DFT results

orthorhombic La2GaSi2 (lanthanum gallium silicide) (Immm, no. 71); LDA; E_form -0.64 eV per atom